r²SCAN predicts that an O atom (bonded to 4 Zn; 3.16 Å from the defect) at an O vacancy holding two H (charge 0; as two H on metals; the missing O was bonded to 4 Zn; nearest metals Zn at 1.7 Å, Zn at 1.8 Å, Zn at 2.8 Å, Zn at 2.9 Å and Zn at 3.7 Å) in non-crystalline Ga-Zn oxide of metal composition Ga:Zn = 1:5 (remark: such values missed their lab check; a learned potential made the glass) has a ¹⁷O quadrupolar coupling constant C_Q of -2.80 MHz and an asymmetry parameter η of the electric field gradient tensor of 0.55.
scalar-relativistic PBE0 predicts that a free pair of neutral strontium and rhenium atoms (lowest electronic state found, classical scattering by the repulsive part of the potential, by centre-of-mass energy) (remark: not checked against measurements) has a transport cross-section σ$_{tr}$ at E = 100 eV of 4.97 Å², a transport cross-section σ$_{tr}$ at E = 300 eV of 3.25 Å², a transport cross-section σ$_{tr}$ at E = 1000 eV of 1.87 Å² and a transport cross-section σ$_{tr}$ at E = 3000 eV of 1.03 Å².
r2SCAN+rVV10 gives MoCl5 adsorbed on a full inhibitor layer of aniline (bound by aniline + OH* → C6H6N* + H2O; 2.7 per nm²) on amorphous TiO$_{2}$ surface with an OH density of 4.1 nm⁻² (1.46 nm² cell) (remark: not checked against measurements; includes a rearrangement of the surface; its electronic state is in doubt; one patch of a glass that a learned potential made) an energy change on adsorption of the intact molecule (negative if bound) of -1.61 eV.
rev-vdW-DF2//r2SCAN+rVV10 gives the reaction Si-H* + SiH4 → Si-SiH3* + H2 on Si(100)-(2×1), with one H on each dimer atom (1.18 nm² cell) (remark: not checked against measurements) a ΔE, separated reactants → adsorbed products of -0.24 eV, a reaction energy from the separated reactants to the separated products of -0.21 eV and an energy cost of desorbing the volatile by-product of 0.03 eV.
HSE gives a nitrogen-on-oxygen antisite defect ($\mathrm{N_{O}}$) in sinoite (disilicon dinitride oxide) (charge +1, spin 1, about Cs symmetry, nucleus: N with 3 Si at 1.70 to 1.74 Å, 2.71 Å from the atom with the most spin, mean of 2 alike) (remark: HSE06, which gave the structure, may spread the hole too far) a p contribution to the site's PAW-sphere spin magnetisation of 0.056 electrons.
PBEsol on HSE06 geometries gives the germanium–carbon complex ($\mathrm{Ge_{Si}}$–$\mathrm{C_{O}}$) in α-quartz silica [P3$_{2}$21, trigonal] (charge -1, spin 1/2, about C1 symmetry, nucleus: O with 2 Si at 1.59 to 1.63 Å, 2.76 Å from the atom with the most spin) an a$_{iso}$(¹⁷O) of -7.03 MHz, an axial component of the ¹⁷O hyperfine tensor, (A∥ − A$_{iso}$)/2 of -1.52 MHz, a ¹⁷O quadrupolar coupling constant C$_{Q}$ of -4.86 MHz and a ∫(ρ↑ − ρ↓) dV over the atom's Voronoi cell of 0.010 electrons.
rev-vdW-DF2 predicts that the reaction Rh(acac)3* → Rh(acac)2* + acac* on Rh(111) precovered with 2.5 CH3 per nm² (1.57 nm² cell, acac: acetylacetonate) (remark: this method missed its lab check on clean surfaces' barriers; the layer rearranges into a higher form than its reference, and a lower one may exist; the search may have missed a lower arrangement of the layer; any barrier to entering the layer is left out; DFT didn't follow the whole path; the saddle is mainly another motion than the bond's breaking) has a saddle-point energy with respect to the gaseous reactant of -1.18 eV.
r2SCAN+rVV10 with PBEsol's Born charges and ε∞ predicts that rocksalt MgO with 4 Mg replaced by Be in a supercell of 16 formula units (one quasi-random cell, (001) film at +2% biaxial strain, space group P1, pseudocubic axes a ≤ b, single domain at 0 K and fixed strain) (remark: this method missed its lab check; r2SCAN+rVV10 misses the rise in permittivity seen in real (Be,Mg)O films) has an average static permittivity ⟨ε$_{s}$⟩ of 10.2, a through-thickness static relative permittivity of 8.72, a static dielectric constant along a of 10.6, a static κ along the b axis of 11.1 and a static relative permittivity along the c axis of 8.75.
LAK on r2SCAN geometries predicts that an O atom (bonded to 3 Ga; 3.22 Å from the defect) at interstitial H (charge -1; as H on metal; nearest metals In at 1.8 Å, Zn at 2.0 Å, In at 2.8 Å, Ga at 2.9 Å and Zn at 3.2 Å) in amorphous In-Ga-Zn oxide (In:Ga:Zn = 1:3:2) (remark: such values missed their lab check; a learned potential made the glass; usually not the lowest form at this charge) has a ¹⁷O quadrupolar coupling constant C_Q of 5.02 MHz.
r2SCAN ΔSCF on r2SCAN+rVV10 geometries gives a Si atom (in ClH2Si; bonded to 2 H and Cl, and to Ti of the surface) of reacted SiH2Cl2 (split into ClH2Si (on Ti) and Cl (on Ti)) on clean TiN(100) (coverage 0.86 per nm²) (remark: its lab check passed, but had no case like this; other products may be lower) a Si 2p3/2 binding energy (referenced to the Fermi level, calibrated to one measured line) of 100.20 eV.
HSE gives Pd on La's site in hexagonal La2O3 [P-3m1] a closest palladium–oxygen distance, charge state +3 of 1.90 angstrom, a Pd dopant offset from the lattice site at q = +3 of 1.03 angstrom, a closest palladium–oxygen distance, charge state +2 of 1.96 angstrom, a Pd dopant offset from the lattice site at q = +2 of 0.85 angstrom, a closest palladium–oxygen distance, charge state +1 of 2.08 angstrom and a Pd dopant offset from the lattice site at q = +1 of 0.30 angstrom.
r2SCAN+rVV10 predicts that one Zn atom on free-standing graphene with a 21.8° tilt boundary of pentagons and heptagons (remark: this method missed its lab check) has a binding strength at the deepest site, measured from the isolated atom (positive if bound) of 0.15 eV, a transition-state energy relative to the isolated atom, for passage through the sheet of 6.81 eV, a lowest-energy-site energy with respect to bulk zinc of 1.54 eV, an E$_{TS}$ for penetration vs. bulk Zn of 8.49 eV, an energy of the lowest-energy site referenced to the adatom on the pristine sheet of 0.00 eV and a transition-state energy for passing through the sheet, relative to an adatom on the pristine sheet of 6.95 eV.
GGA-PBEsol predicts that disorder due to antisite defects in Al$_{2}$Sc [Fd-3m, cubic] (long-range order parameter 0.76, where 1 is ordered and 0 random) has a typical Sc–Sc nearest-neighbor distance of 3.20 angstrom, a typical d$_{NN}$(Sc→Al) of 3.03 angstrom and a typical Al–Al nearest-neighbor distance of 2.64 angstrom.
HSE06 on r2SCAN+rVV10 geometries predicts that tetragonal P42/nmc ZrO$_{2}$ with Gd substituting 6.25% of the cation sites and charge-compensating vacancies on 1.56% of the O sites (clamped to the polar phase's (111) plane at +1% biaxial strain, in its own lowest orientation, one quasi-random Zr30Gd2O63 cell) (remark: not checked against measurements; 4f levels left out) has a ΔE$_{HOMO}$ relative to the polar Pca2_1 film, aligned at the anions of -0.13 eV and a CBM relative to the polar Pca21 film's CBM, anion-aligned of 0.46 eV.
ωB97M-V//r2SCAN+rVV10 gives the reaction OH* + BuSH → SBu* + H2O (BuSH = butanethiol) on β-Si$_{3}$N$_{4}$(0001) surface with OH and NH densities of 6.0 and 6.0 nm⁻², respectively (1.50 nm² cell) (remark: r2SCAN+rVV10 missed its lab check on barriers; the slab has a lower form) an E$_{a}$ from the adsorbed state of 2.63 eV and a ΔE‡ relative to the separated reactants of 1.98 eV.
ωB97X-D3(BJ) predicts that gaseous AlCl2(NC4H8) (name: dichloro(pyrrolidino)aluminium) has a distance from central Al to ligand Cl of 2.083 angstrom, an Al–N distance of 1.745 angstrom, a θ_Cl-Al-Cl of 119 degrees and a Cl–Al–N angle of 120 degrees.
LAK + Boltzmann transport gives Si$_{3}$N$_{4}$-capped hcp Ru(0001) with a thin, melt-quenched cap (layer of 48 atoms per nm², mean of 2 samples, 101 Å² surface cell) (remark: the same calculation in r2SCAN missed its lab check; a learned potential made the layer) a surface diffuseness 1 − p (0 = fully specular) of 0.796 and a (ρ − ρ$_{bulk}$)·d per surface of a thick film of 5.71 μΩ cm nm.
r2SCAN+rVV10 predicts that CoCp2 adsorbed on bare amorphous InGaZnO4 (coverage 0.86 per nm², intact) (remark: the gap nearly closes, so it's sensitive to the cell and method; one small patch, and a learned potential made the glass) has a net charge of the adsorbed species by Bader partitioning of 0.24 e, a vacuum-level change caused by the adsorbate of -1.59 eV and an adsorbate spin magnetic moment from Hirshfeld partitioning (absolute value) of 0.85 μ_B.
LAK ΔSCF on r2SCAN geometries predicts that a Si atom (bonded to 3 O at 1.60 to 1.61 Å and 1 F at 1.63 Å; bonded to the added F; 3.6 Å into the amorphous SiO2 from the electrode's outer plane) at F on O's site (2.1 Å into the amorphous SiO2 from the electrode's outer plane) in a stack of TiN(001)/a-HfO$_{2}$/a-SiO$_{2}$/TiN(001) with 1.7 nm⁻² of excess O (remark: atoms' shifts narrowly missed their lab check; one small model of the interface; the frozen core made Si's shifts 12% too large in test molecules) has a change in the same atom's Si 2p binding energy on introducing the defect of 1.44 eV.
harmonic transition-state theory on r2SCAN+rVV10//rev-vdW-DF2 predicts that H atom transfer from adsorbed SiHBr to the Si-terminated (112) surface of tetragonal MoSi$_{2}$, leaving SiBr* (remark: the same calculation in rev-vdW-DF2 missed its lab check on barriers; the surface itself rearranges; the barrier may be too low, as DFT didn't follow the whole path) has a log10 of the reverse rate coefficient in s⁻¹ per surface site at 300 °C, for unit coverages of the reacting species of 5.4.
r2SCAN+rVV10 gives the etch step *Mg + *OH + HCl(g) → *Mg-Cl + H2O(g) (HCl turning OH into H2O) on hydroxylated MgO(111), with 13.1 bridging OH per nm² (0.91 nm² cell) (remark: not checked against measurements) a reaction energy from separated reactants to separated products of -0.37 eV, a reaction energy from separated reactants to adsorbed products of -0.86 eV and an energy required to desorb the volatile reaction product of 0.50 eV.
GGA-PBEsol predicts that (Gd, Ge)-codoped Hf$_{0.5}$Zr$_{0.5}$O$_{2}$ in the antipolar Pbca structure (12.5% and 6.25% cation substitution, respectively, with compensating vacancies at 3.12% of O sites) (stress-free, one quasi-random Hf13Zr13Gd4Ge2O62 cell) (remark: not checked against measurements) has a relative energy with respect to the ferroelectric Pca2_1 phase of 6.0 meV per formula unit.
r²SCAN predicts that a stack of pseudomorphic GaP on Si(001) (interface 1) (remark: not checked against measurements) has a conduction band offset (CBM of GaP less that of Si) of 0.34 eV.
HISS predicts that the F dopant at the O site of amorphous In-Zn-O with cation ratio In:Zn = 1:2 (at an O site originally bonded to In at 2.11 Å, In at 2.13 Å, In at 2.26 Å, In at 2.32 Å, Fermi level at the conduction band minimum, against ½F2 and ½O2) (remark: a learned potential made the glass; not checked against measurements; one site in one model; the ion has left its site, so it's more like an interstitial near a neutral vacancy; includes a lasting rearrangement of the glass) has an energy required to form the defect in charge state -1 of -0.12 eV.